{"compound": "AgSi2Zr", "space_group": "P4/nmm", "method": "LAK", "remark": "doubtful: it includes the strain energy of another functional's geometry", "heat of formation [eV/atom]": -0.19}
{"compound": "CuGeHfSi", "space_group": "P4/nmm", "method": "GGA-PBEsol", "V/N [Å^3/atom]": 15.4}
{"compound": "Ba2SnTe3", "space_group": "C2/c", "system": "at 1.5 GPa", "method": "GGA-PBEsol", "V/N [Å^3/atom]": 37.5}
{"compound": "AlO4V", "space_group": "I41/amd", "method": "AM05", "remark": "doubtful: it includes the strain energy of another functional's geometry", "heat of formation [eV/atom]": -2.43}